[optB88-vdW//rev-vdW-DF2] O-precovered Rh(111) (11.9 O per nm²) with adsorbed CH, slab cell with a surface area of 1.01 nm² (remark: the same calculation in rev-vdW-DF2 missed its lab check on clean surfaces): formation energy (against CH4(g) and H2(g)) = 1.53 eV, change in adsorption energy from the clean surface (positive if weaker) = 0.87 eV